Computed values

- bare W(110), inhibitor layer of pentanenitrile (bound by BuCN → C5H8N* + ½ H2), 1.48 nm² cell: optB88-vdW//r2SCAN+rVV10 (remark: r2SCAN+rVV10 missed its lab check on layers' densities and losses) saturation coverage (until sites run out or further molecules gain over 2.0 eV less than the first) 2.7 molecules per nm²
- gas-phase ion-pair formation e⁻ + Mo(NMe2)3 → Mo(NMe2)2⁺ + NMe2⁻ + e⁻: r2SCAN-D4//ωB97X-D3(BJ) (remark: not checked against measurements) thermochemical threshold energy at 0 K 8.25 eV
- gaseous Ta(NEtMe)2, name: bis(ethylmethylamido)tantalum: PBE0-D3(BJ)//ωB97X-D3(BJ) electronic energy of the quartet relative to the doublet 0.10 eV
- the gas-phase oxidative addition W(CO)5 + CH4 → WH(CH3)(CO)5: transition-state theory with Eckart tunneling on PBE0-D3(BJ)//ωB97X-D3(BJ) (remark: the same calculation in ωB97M-V missed its lab check on rates; may be far slower at low pressure) log10 of the rate constant in cm³ molecule⁻¹ s⁻¹ (100 °C, high-pressure limit) -23.5, log10 of the rate constant in cm³ molecule⁻¹ s⁻¹ (200 °C, high-pressure limit) -21.1, log10 of the rate constant in cm³ molecule⁻¹ s⁻¹ (300 °C, high-pressure limit) -19.4, log10 of the rate constant in cm³ molecule⁻¹ s⁻¹ (400 °C, high-pressure limit) -18.3
- the aqueous conversion of C4H7NO4 (singlet, closed by a hydrogen bond from an acidic OH to another of its oxygens, protonated at amine N and carboxyl O) to C4H7NO4 (singlet, protonated at amine N and carboxyl O), ligand, in any protonation state: L-aspartate: PBE0-D3(BJ)/SMD//B3LYP-D4 with no outer waters (remark: not checked against measurements) standard Gibbs energy change at 25 °C 12.2 kJ/mol
- clean NiSi(010) (Pnma setting, b the shortest axis), surface Ni atom (bonded to 5 Si, and to Si of the adsorbate; level with the adsorbate-free surface's top heavy atom) beside reacted Si2H6 (split into H4Si2 (on Ni) and 2 × H (on Si)), surface coverage 0.89 nm⁻²: RPBE ΔSCF on r2SCAN+rVV10 geometries (remark: its lab check passed, but had no case like this; the thin slab distorts; the surface is metastable, as it has a lower form; other products may be lower) core-level Ni 2p3/2 binding-energy shift (relative to the substrate's own line) -0.40 eV
- gaseous MgCl(NMe2), name: chloro(dimethylamido)magnesium: PBE0-D3(BJ)//ωB97X-D3(BJ) (remark: not checked against measurements) vertical ionization energy 7.70 eV, adiabatic ionization energy 7.45 eV, vertical electron affinity 0.24 eV, adiabatic electron affinity 0.89 eV, anion vertical detachment energy 1.58 eV
- gaseous BaMe2⁺, doublet, cation of: dimethylbarium: ωB97X-D3(BJ) shortest Ba-C distance (center to ligand) 2.491 Å, longest Ba-C distance (center to ligand) 3.005 Å, C-Ba-C angle 84 degrees